Calculated properties

Task: estimate the ωB97X-D3(BJ) result for oxygen atom transfer between Ir(CH2CHCH2)(CO)3 and N2O to give IrO(CH2CHCH2)(CO)3 and N2 in the gas phase (remark: a species has a lower, rearranged form).
Answer: reaction entropy at 298 K and 1 bar 20.3 J/(mol K) and zero-point contribution to the reaction enthalpy -9.5 kJ/mol